Crystal & Symmetry & System & Functional & δ$_{IS}$ (Sn, rel. to CaSnO$_3$ or SnO$_2$) [mm/s] & Nuclear quadrupole splitting of Sn [mm/s] & Principal component of the electric field gradient at the tin site [×10²¹ V/m²] & EFG asymmetry parameter η at the Sn site \\
\hline
intermetallic VPt$_6$Sn & P4/mmm & 119Sn Mössbauer spectrum & r²SCAN & 1.41 & -0.20 & 2.36 & 0.00 \\
Br$_5$IRb$_2$Sn & I4mm & 119Sn Mössbauer spectrum & r2SCAN+rVV10 & 1.10 & 0.07 & -0.81 & 0.00 \\
lanthanum gold tin germanide (La$_2$Au$_4$SnGe$_3$) & P$\bar{4}$m2 & 119Sn Mössbauer spectrum & r²SCAN & 2.02 & 1.13 & -13.6 & 0.00 \\
C$_{12}$H$_9$Cl$_3$N$_2$Sn & P$\bar{1}$ & 119Sn Mössbauer spectrum & r2SCAN+rVV10 & 1.08 & 1.80 & -21.8 & 0.03 \\
F4RaSn & P4/nmm & tin-119 Mössbauer spectra & r2SCAN+rVV10 & 3.29 & 2.07 & -25.0 & 0.00 \\
indium aluminum tin selenide (InAl$_2$SnSe$_6$) & C2/c & 119Sn Mössbauer spectrum & r2SCAN+rVV10 & 2.72 & 0.26 & -3.09 & 0.16 \\
neptunium tin chloride (NpSnCl$_6$) & R$\bar{3}$ & 119Sn Mössbauer spectrum & r²SCAN & 4.31 & 0.03 & -0.34 & 0.00 \\
WMoSn & I4/mmm & 119Sn Mössbauer spectrum & r²SCAN & 1.74 & 0.55 & -6.69 & 0.00 \\